Relaxed structures from a DFT study of C on Si's site near the interface of Al2O3 on 4H-SiC(0001)

They can include metastable forms and reference structures, such as a clean host or a free molecule. Learned potentials proposed many of the starting structures, and made any amorphous part.

A periodic cell (Al100C151H8O162Si149), relaxed in HSE06:
570
Lattice="10.6706 11.0892 0 -11.5242 11.0892 0 0.2194 0.2714 24.2736" pbc="T T T"
C -7.339 15.268 0.032
C -3.373 11.888 0.128
C 7.733 11.879 0.128
C -0.756 3.104 0.211
C -3.777 3.751 0.209
C -4.617 6.649 0.225
C 0.378 8.282 0.174
C -5.534 9.599 0.19
C 5.538 9.627 0.215
C -1.223 14.191 0.239
C -4.248 14.863 0.212
C 3.853 15.532 0.186
C -0.011 19.294 0.208
C 0.041 0.086 0.284
C 2.167 2.288 0.337
C 1.341 5.315 0.296
C -7.675 7.5 0.286
C -2.466 8.929 0.268
C -8.538 10.441 0.274
C -0.413 11.209 0.307
C -6.356 12.542 0.323
C 4.735 12.632 0.34
C -2.844 20.028 0.291
C -1.635 6.002 0.409
C 2.549 10.588 0.362
C 1.763 13.466 0.387
C 0.858 16.335 0.375
C -2.043 17.069 0.449
C -4.935 17.887 0.533
Si 1.676 7.127 0.743
Si -2.486 2.529 0.787
Si -6.362 6.188 0.781
Si -4.229 8.393 0.806
Si -5.052 11.322 0.812
Si 6.035 11.372 0.825
Si -2.946 13.628 0.79
Si -5.945 14.305 0.823
Si 0.443 1.827 0.88
Si 2.611 4.016 0.933
Si -3.362 5.453 0.899
Si 6.932 8.499 0.897
Si -7.195 9.194 0.914
Si 3.855 9.296 0.87
Si -10.247 9.888 0.891
Si 0.832 9.961 0.921
Si -2.129 10.697 0.874
Si 9.001 10.693 0.87
Si 0.008 12.956 0.889
Si 5.185 14.377 0.853
Si 1.262 18.108 0.871
Si -0.367 4.78 1.022
C 5.264 6.22 1.05
Si -1.219 7.729 0.978
Si -8.054 12.136 0.964
Si 3.046 12.24 1.028
Si 2.203 15.169 1.011
Si -3.755 16.564 0.957
Si -1.62 18.793 1.008
Si -0.814 15.835 1.074
C 4.863 6.236 2.59
C -2.489 2.53 2.72
C -6.359 6.227 2.716
C 1.805 7.005 2.653
C -4.194 8.435 2.723
C 3.882 9.182 2.728
C -5.057 11.377 2.73
C 6.043 11.401 2.737
C -2.927 13.613 2.727
C -5.922 14.356 2.732
C 0.492 1.809 2.772
C 2.626 4.029 2.787
C -3.356 5.476 2.783
C -1.206 7.716 2.829
C 6.928 8.504 2.79
C -7.213 9.201 2.786
C -10.19 9.925 2.783
C 0.905 9.939 2.794
C -2.083 10.67 2.767
C 9.028 10.684 2.769
C -8.058 12.141 2.813
C 0.061 12.901 2.784
C 5.182 14.372 2.758
C -3.751 16.546 2.833
C 1.322 18.06 2.781
C -0.36 4.757 2.851
C 3.047 12.168 2.858
C 2.196 15.122 2.858
C -0.794 15.832 2.903
C -1.64 18.801 2.862
Si 3.118 5.772 3.285
Si 5.215 7.955 3.341
Si -1.219 1.314 3.398
Si 0.927 3.522 3.432
Si -2.086 4.245 3.416
Si -5.072 5.006 3.393
Si 0.094 6.492 3.404
Si -2.93 7.206 3.403
Si -5.914 7.948 3.367
Si -8.915 8.693 3.419
Si 2.191 8.703 3.39
Si -0.804 9.449 3.423
Si -3.786 10.16 3.385
Si 7.329 10.2 3.42
Si -6.757 10.909 3.41
Si 4.346 10.913 3.399
Si -9.769 11.648 3.413
Si 1.326 11.663 3.43
Si -1.659 12.396 3.396
Si -4.633 13.115 3.356
Si 6.47 13.133 3.369
Si -7.608 13.879 3.403
Si -5.467 16.073 3.378
Si 2.621 16.856 3.425
Si -3.357 18.301 3.428
Si -1.226 20.536 3.431
Si 3.494 13.896 3.454
Si 0.491 14.606 3.473
Si -2.509 15.315 3.456
Si -0.363 17.571 3.475
C 3.077 5.753 5.219
C -1.219 1.31 5.297
C 0.926 3.515 5.309
C -2.076 4.251 5.303
C -5.068 5.003 5.291
C 0.086 6.479 5.289
C -2.927 7.211 5.292
C -5.916 7.949 5.275
C 5.186 7.952 5.252
C -8.906 8.689 5.312
C 2.199 8.69 5.279
C -0.794 9.441 5.303
C -3.783 10.16 5.281
C 7.322 10.185 5.307
C -6.767 10.907 5.296
C 4.333 10.902 5.288
C -9.76 11.646 5.301
C 1.337 11.649 5.312
C -1.648 12.391 5.296
C -4.635 13.118 5.267
C 6.462 13.129 5.277
C -7.615 13.867 5.292
C 3.485 13.876 5.331
C 0.495 14.6 5.347
C -2.501 15.329 5.336
C -5.489 16.082 5.279
C 2.622 16.836 5.319
C -3.357 18.303 5.316
C -1.223 20.533 5.318
C -0.363 17.564 5.35
Si 0.491 1.79 5.927
Si -2.508 2.53 5.924
Si 2.639 4.025 5.894
Si -0.36 4.748 5.917
Si -3.358 5.488 5.919
Si -6.341 6.234 5.931
Si 4.767 6.231 5.895
Si 1.792 6.962 5.902
Si -1.215 7.708 5.908
Si -4.212 8.441 5.915
Si 6.886 8.451 5.916
Si -7.194 9.182 5.925
Si 3.909 9.177 5.909
Si -10.184 9.922 5.936
Si 0.917 9.919 5.921
Si -2.081 10.665 5.916
Si 9.024 10.676 5.934
Si -5.06 11.395 5.907
Si 6.038 11.404 5.919
Si -8.049 12.141 5.914
Si 3.05 12.14 5.924
Si 0.058 12.875 5.942
Si -2.939 13.609 5.929
Si -5.904 14.359 5.905
Si 5.195 14.368 5.928
Si -3.784 16.573 5.926
Si -1.651 18.803 5.941
Si 2.201 15.107 5.951
Si -0.794 15.833 5.958
Si 1.342 18.057 5.959
C 0.492 1.782 7.811
C 2.631 4.014 7.789
C -0.367 4.741 7.803
C -3.352 5.489 7.801
C 4.758 6.228 7.789
C 1.778 6.948 7.793
C -1.218 7.703 7.785
C -4.215 8.439 7.8
C 6.877 8.445 7.803
C -7.197 9.181 7.82
C 3.9 9.179 7.803
C 0.922 9.906 7.802
C -2.079 10.661 7.798
C 9.018 10.668 7.816
C -5.066 11.391 7.791
C 6.023 11.395 7.803
C -8.049 12.138 7.797
C 3.048 12.138 7.807
C 0.064 12.868 7.822
C -2.942 13.608 7.816
C 8.152 13.615 7.813
C -5.902 14.36 7.794
C 5.193 14.366 7.815
C 2.198 15.099 7.836
C -0.795 15.83 7.838
C -3.779 16.579 7.807
C 4.329 17.318 7.82
C 1.341 18.046 7.844
C -1.651 18.801 7.816
C 0.491 21 7.82
Si -0.804 3.007 8.423
Si 1.342 5.227 8.436
Si -1.646 5.987 8.43
Si 3.477 7.452 8.434
Si 0.489 8.175 8.426
Si -2.507 8.931 8.423
Si 8.583 8.937 8.442
Si 2.621 10.415 8.442
Si -0.363 11.133 8.427
Si -3.372 11.88 8.434
Si 7.72 11.885 8.441
Si -6.338 12.633 8.412
Si 4.756 12.636 8.431
Si -9.319 13.375 8.426
Si 1.775 13.37 8.45
Si -1.231 14.094 8.438
Si -7.185 15.59 8.418
Si -5.058 17.804 8.442
Si -0.789 22.228 8.442
Si -4.629 6.714 8.45
Si -5.486 9.67 8.452
Si 5.603 9.669 8.456
Si -8.479 10.419 8.452
Si -4.202 14.868 8.451
Si 6.894 14.871 8.46
Si 3.909 15.592 8.452
Si 0.91 16.319 8.477
Si -2.077 17.079 8.454
Si 3.048 18.548 8.465
Si 0.053 19.275 8.463
C -0.823 2.983 10.301
C 1.332 5.202 10.348
C -1.634 5.996 10.302
C -4.626 6.708 10.331
C 3.461 7.445 10.332
C 0.492 8.158 10.317
C -2.512 8.935 10.299
C 8.571 8.937 10.318
C 2.616 10.424 10.345
C -0.358 11.115 10.307
C -3.389 11.871 10.328
C 7.693 11.872 10.338
C -6.339 12.642 10.283
C 4.752 12.643 10.303
C -9.316 13.374 10.336
C -1.243 14.075 10.313
C -7.187 15.579 10.315
C 3.908 15.582 10.35
C -2.066 17.09 10.327
C -5.059 17.796 10.322
C -0.79 22.208 10.329
C -5.492 9.668 10.355
C 5.587 9.66 10.363
C -8.484 10.427 10.357
C 1.778 13.371 10.36
C -4.191 14.884 10.368
C 6.898 14.887 10.379
C 0.903 16.298 10.387
C 3.037 18.544 10.363
C 0.054 19.259 10.357
Si 0.485 1.768 10.892
Si 2.636 4.003 10.925
Si -0.408 4.717 10.93
Si 4.767 6.221 10.926
Si 1.759 6.918 10.944
Si -1.23 7.717 10.935
Si 3.88 9.166 10.949
Si 0.915 9.874 10.934
Si -2.085 10.649 10.892
Si 9 10.653 10.906
Si -8.029 12.156 10.941
Si 0.054 12.848 10.897
Si -2.953 13.59 10.893
Si 8.133 13.59 10.897
Si -5.893 14.355 10.904
Si 5.197 14.354 10.936
Si -3.308 5.546 11.024
Si -4.211 8.425 10.984
Si 6.871 8.42 10.993
Si -7.198 9.184 10.956
Si -5.103 11.397 10.966
Si 5.977 11.386 10.983
Si 3.063 12.151 10.956
Si 2.204 15.094 10.959
Si -0.841 15.81 10.958
Si -3.745 16.635 11.029
Si 4.345 17.318 10.95
Si 1.329 18.021 10.974
Si -1.672 18.812 10.97
Si 0.487 20.971 10.975
H 0.52 1.735 12.367
H 4.735 6.191 12.415
H 0.073 12.799 12.373
H 4.327 17.291 12.44
O -0.541 4.617 12.511
O -1.999 10.709 12.529
O 9.054 10.708 12.543
O -0.984 15.707 12.539
O 2.797 4.004 12.607
O -3.112 5.713 12.649
O 1.838 6.867 12.604
O -1.342 7.88 12.587
O -4.169 8.294 12.581
O 6.889 8.283 12.591
O -7.261 9.306 12.593
O 3.755 9.256 12.602
O 0.896 9.664 12.573
O 5.75 11.446 12.62
O -5.308 11.5 12.607
O -7.885 12.248 12.62
O 3.196 12.23 12.636
O -3.056 13.506 12.558
O 8.011 13.513 12.564
O -5.896 14.268 12.577
O 5.178 14.253 12.612
O 2.357 15.087 12.644
O 1.385 17.973 12.632
O -1.807 18.974 12.624
O 0.463 20.763 12.621
O -3.578 16.809 12.654
Al -2.981 7.405 13.531
Al -6.826 10.849 13.467
Al 4.238 10.825 13.492
Al -7.467 13.976 13.518
Al -1.737 4.008 13.645
Al 2.021 8.453 13.641
Al 3.594 13.948 13.569
Al -3.467 18.47 13.559
Al -0.928 9.402 13.654
Al -4.614 13.36 13.704
Al -2.158 15.088 13.689
Al 1.507 19.512 13.712
Al -1.439 20.474 13.715
Al -1.947 12.069 13.768
Al 9.11 12.075 13.77
Al 6.46 13.388 13.75
Al 2.554 5.355 13.934
Al 2.106 16.42 13.983
O -0.772 2.542 14.138
O -1.185 13.63 14.184
O -0.617 11.057 14.429
O 10.407 11.041 14.454
O -3.372 3.721 14.58
O -2.386 8.867 14.599
O -8.419 10.021 14.602
O 2.718 10.087 14.61
O -3.56 12.052 14.597
O 7.507 12.067 14.622
O -6.406 12.964 14.605
O -3.797 14.786 14.572
O -2.895 19.94 14.643
O 3.939 4.33 14.714
O 2.872 7.013 14.715
O 0.481 8.733 14.724
O 4.674 12.963 14.656
O 2.392 18.08 14.749
O 3.47 15.39 14.776
O -0.012 19.814 14.796
Al -10.065 10.914 14.875
Al 1.084 10.958 14.917
O -9.557 12.621 14.919
O 1.601 12.667 14.946
O 1.269 4.451 14.952
O -1.327 5.135 15.032
O 0.816 15.548 14.996
Al 0.694 2.699 15.079
O -5.976 10.434 15.133
Al 0.283 13.79 15.121
O -1.779 16.217 15.08
O -3.443 6.781 15.221
O 5.115 10.441 15.172
O -3.916 17.832 15.252
Al -3.107 5.098 15.681
Al -3.59 16.142 15.727
Al -4.428 11.137 15.773
Al 6.666 11.129 15.811
Al 0.136 5.393 15.962
Al -7.311 9.535 16.043
Al -0.318 16.493 16.008
Al 3.789 9.545 16.084
Al -2.941 8.344 16.203
Al -6.807 12.385 16.222
Al 4.271 12.344 16.27
Al -3.425 19.388 16.25
Al -7.096 15.398 16.404
Al 2.809 7.084 16.475
Al 0.35 8.548 16.519
Al 3.958 15.366 16.47
Al 2.367 18.171 16.507
O 0.928 6.821 16.565
O -10.575 10.561 16.642
O 0.497 17.909 16.63
Al -0.109 19.633 16.643
O -0.179 2.325 16.658
O 0.588 10.552 16.66
O -0.53 13.364 16.707
O -6.603 7.924 16.803
O 4.495 7.965 16.85
O 2.252 8.779 16.814
O -5.314 15.389 16.755
O 5.73 15.381 16.791
O 7.318 9.947 16.937
O -3.753 9.96 16.883
O -5.147 12.415 16.88
O 5.936 12.402 16.919
O 1.848 19.89 16.876
O -7.661 11.04 17
O -1.383 8.449 17.131
O 3.46 10.992 17.121
O -7.51 13.782 17.103
O 3.234 5.455 17.235
O 3.571 13.729 17.194
O -1.878 19.449 17.191
O -2.233 5.013 17.297
O -2.674 16.066 17.345
O 2.774 16.535 17.299
Al 0.19 0.856 17.553
O 0.332 4.642 17.628
Al -0.16 11.899 17.619
O -3.822 7.399 17.688
Al -4.697 13.969 17.71
Al 6.38 13.974 17.7
O -0.113 15.713 17.661
O -4.302 18.453 17.738
Al -1.088 3.517 17.766
Al -9.2 10.383 17.837
Al -1.5 14.56 17.785
Al 1.911 10.198 17.968
O -3.012 13.625 18.106
O 8.061 13.675 18.097
Al -5.492 7.709 18.175
Al 5.578 7.743 18.24
Al -2.501 6.407 18.348
O -9.715 12.112 18.342
Al 1.876 5.086 18.397
Al -2.974 17.456 18.398
O 1.433 11.943 18.504
Al 1.415 16.158 18.453
O -1.448 11.128 18.568
O 9.595 11.217 18.556
Al 2.804 13.047 18.638
Al -8.277 13.117 18.551
O 0.086 20.031 18.648
Al -4.029 10.249 18.664
Al 7.112 10.266 18.727
O 0.559 9.049 18.76
O -5.6 9.409 18.859
Al -1.242 9.048 18.953
O 5.556 9.407 19
Al -1.679 20.004 19.034
O 2.348 3.47 19.178
O 1.892 14.519 19.221
O -0.53 2.629 19.29
O 2.853 9.454 19.343
O -0.913 13.625 19.276
O -1.313 7.194 19.371
O -8.472 9.936 19.354
O -6.938 12.173 19.406
Al -2.389 12.458 19.422
Al 8.685 12.529 19.416
O -5.441 14.47 19.352
O 5.689 14.477 19.374
O -5.747 6.396 19.499
O -4.186 11.829 19.542
O -1.837 18.228 19.501
O 1.762 6.399 19.611
O 5.211 6.468 19.585
O -2.959 9.248 19.597
O 6.894 11.867 19.583
O 4.1 12.105 19.621
O 8.163 9.247 19.662
Al -6.844 10.376 19.66
O 1.218 17.452 19.703
O -2.984 5.453 19.761
Al 4.267 10.306 19.794
O -3.547 16.537 19.788
Al 1.326 19.427 19.826
Al -4.641 5.052 19.945
Al 1.621 8.296 20.041
Al -5.195 16.138 19.983
Al 0.974 2.82 20.13
Al 0.528 13.891 20.195
Al -5.635 13.018 20.427
Al 5.48 13.076 20.473
O -7.723 8.069 20.573
Al -1.649 6.285 20.896
O -0.973 9.621 20.987
O -10.096 12.38 21.007
Al -2.327 17.338 21.029
Al 3.996 17.928 21.043
O -1.368 20.683 21.02
O 1.083 12.439 21.101
O 0.705 4.21 21.171
Al 4.291 6.726 21.158
O -1.909 12.145 21.206
O 9.126 12.174 21.212
O 0.205 15.247 21.235
Al 1.616 5.871 21.422
Al -2.664 9.153 21.397
O -6.636 10.256 21.424
Al 1.004 16.884 21.448
O 3.429 5.199 21.515
O 2.796 7.628 21.468
Al 8.416 9.053 21.482
Al -0.331 11.257 21.508
Al 10.647 11.282 21.498
O 0.918 20.02 21.524
O -0.001 6.976 21.613
O 1.281 9.435 21.579
O 4.314 9.999 21.555
O -7.176 13.403 21.573
O 3.993 13.616 21.632
O 2.98 16.528 21.602
O -2.813 7.359 21.705
O -4.65 5.109 21.783
O -5.37 7.833 21.832
O -4.354 13.348 21.779
O 6.769 13.403 21.805
O -5.214 16.071 21.773
O -0.646 17.864 21.783
O -3.535 18.392 21.841
O -1.818 4.712 22.009
Al -8.103 9.244 22.032
O -3.893 10.326 21.965
O 7.169 10.293 21.976
O -2.358 15.722 22.019
O 5.424 7.759 22.075
Al -8.65 12.382 22.114
Al 2.549 12.532 22.164
Al 2.829 9.241 22.418
Al -3.277 11.983 22.385
Al 7.78 11.973 22.391
Al -3.416 3.942 22.514
Al -0.11 8.624 22.491
Al -5.4 9.55 22.5
Al -7.621 14.902 22.527
Al -3.946 14.986 22.507
Al -0.501 19.564 22.526
Al -4.216 6.753 22.566
Al 5.707 9.483 22.552
Al 3.517 15.15 22.631
Al -0.217 4.218 22.71
Al -0.754 15.353 22.762
Al -5.071 17.645 22.924
O -8.389 10.852 23.042
O 2.494 2.684 23.139
O -7.529 8.029 23.142
O -1.824 9.142 23.142
O 2.747 11.001 23.146
O -11.149 11.418 23.14
O 1.222 5.328 23.183
O -0.108 11.413 23.173
O 2.19 13.916 23.207
O 0.785 16.368 23.241
O -2.224 20.201 23.156
H -6.157 12.804 23.503
H 4.919 12.896 23.521
H -1.382 6.319 23.594
H -1.81 17.391 23.635
O 3.251 8.323 24.215
C 5.064 5.753 24.256
